{"formula": "Mo2CoB2", "sg": "Immm", "xc": "TASK", "remark": "not checked against measurements", "ρ₀λ product along a (constant mean free path approximation) [×10⁻¹⁶ Ω m²]": 10.2, "ρλ along the b axis at constant λ [×10⁻¹⁶ Ω m²]": 8.79, "ρλ along the c axis at constant λ [×10⁻¹⁶ Ω m²]": 13.8, "(ρ₀λ)_avg, average over transport directions, constant mean free path [×10⁻¹⁶ Ω m²]": 10.5}
{"formula": "pristine W(110)", "case": "MoO2Cl2 adsorbed on a full inhibitor layer of 3-hexyne (bound by hexyne → C6H9* + ½ H2; 3.4 per nm²), 1.48 nm² surface unit cell, gas-phase pressure of 10 Pa", "xc": "transition-state theory on r2SCAN+rVV10", "remark": "not checked against measurements; with estimated vibrations", "log10 of the equilibrium fractional coverage of the molecular (non-dissociated) precursor state at 400 °C, ignoring its reactions": -8.8}
{"formula": "Ge substituting for one Si atom at a depth of 3.1 Å in Si-terminated C54 TiSi2(111)", "case": "c > b > a cell setting", "xc": "r2SCAN+rVV10 on rescaled rev-vdW-DF2 geometries", "remark": "the same calculation in rev-vdW-DF2 missed its lab check on pure metals; the clean surface is partly reconstructed", "substitution energy E_sub (Ge on the Si site, elemental solid reference states) [eV]": 0.28, "impurity segregation energy, E(this site) − E(same site type 4.4 Å deep) [eV]": 0.00}
{"formula": "amorphous In-Ga oxide (In:Ga = 1:5)", "case": "O atom (bonded to 2 In and 1 Ga at 1.84 to 2.11 Å), defect-free, quenched sample 1", "xc": "LAK on r2SCAN geometries", "remark": "such values missed their lab check; a learned potential made the glass", "¹⁷O quadrupolar coupling constant C_Q [MHz]": 5.37}
{"formula": "aqueous Si-Si bond oxidation reaction SiH2(OH)-SiH2SiH3 + H2O2 (cluster model of silicon)", "case": "reactants plus 3 explicit H2O, etchant conc. 1 M, multistep oxidative route", "xc": "PBE0-D3(BJ)/SMD//B3LYP-D4", "remark": "this method missed its lab check; the change with temperature is unreliable", "log10 of the Eyring rate constant per bond (s⁻¹) at 80 °C and 1 M etchant": -2.4}
{"formula": "gas-phase silylation CoCp2 + SiH4 → Co(SiH3)Cp + CpH", "xc": "PBE0-D3(BJ)//ωB97X-D3(BJ)", "remark": "not checked against measurements", "ΔHr(T = 298 K) [kJ mol⁻¹]": 125.8}
{"formula": "the gas-phase reaction [B(OtBu)3]2 → 2 B(OtBu)3", "xc": "PBE0-D3(BJ)", "remark": "not checked against measurements; the dimer is a loose pair", "dissociation enthalpy at 298 K [kJ mol⁻¹]": 26.8, "molar reaction entropy Δ_rS_m at 298 K and 1 bar [J/(mol K)]": 192}
{"formula": "Cu at the (11-24)[1-100] symmetric tilt grain boundary of hcp Ru", "case": "most open Ru substitutional site, solute coverage 1/0.65 nm⁻²", "xc": "r2SCAN meta-GGA", "remark": "this method missed its lab check", "impurity segregation energy with respect to the substitutional position in bulk Ru (negative = attractive) [eV]": -0.60}
{"formula": "neutral K atom interacting with a neutral Xe atom in vacuum", "case": "lowest state found, E(AB) − E(A) − E(B)", "xc": "scalar-relativistic ωB97M-V", "remark": "not checked against measurements", "interatomic potential at 0.6 Å [eV]": 1035.6, "interatomic potential at 0.7 Å [eV]": 628.1, "interatomic potential at 0.8 Å [eV]": 409.4, "interatomic potential at 0.9 Å [eV]": 279.1, "interatomic potential at 1 Å [eV]": 195.9, "interatomic potential at 1.1 Å [eV]": 138.9}
{"formula": "Ta3AlC2", "sg": "P6_3/mmc", "xc": "RPBE + Boltzmann transport", "remark": "the same calculation in r2SCAN missed its lab check", "ρph along the a axis at 373 K [uOhm cm]": 32.8, "electrical resistivity due to phonon scattering at 373 K, current along c [uOhm cm]": 49.4, "direction-averaged phonon-limited resistivity at 373 K [uOhm cm]": 37.0}
{"formula": "the reaction Ti(NH)Br* → Ti(NH)* + Br* on N/Ti-terminated TiN(100)", "xc": "r2SCAN+rVV10//rev-vdW-DF2", "remark": "this method puts whole depositions too far uphill", "reaction energy at infinite separation of the adsorbed species [eV]": 1.51}
{"formula": "interstitial hydrogen in amorphous indium gallium zinc oxide (In:Ga:Zn = 3:2:1)", "case": "N = 174 atoms, sample 8", "xc": "r2SCAN meta-GGA", "remark": "a learned potential made the glass; the activation energy is too high, to judge by measurements", "activation energy for long-range migration out of the deepest trap site, charge +1 [eV]": 1.09}